DFT results

| Crystal | Space group | Theory | Mean electron mass [m_e] |
|---|---|---|---|
| Fe2NbBr8 | C2/m | r2SCAN+U+rVV10 | 4.10 |
| FrRuCl6 | R-3m | r2SCAN+rVV10 | 1.90 |
| CaHAt | P4/nmm | r2SCAN+rVV10 | 0.50 |
| Li6PbI8 | Fm-3m | r2SCAN+rVV10 | 0.44 |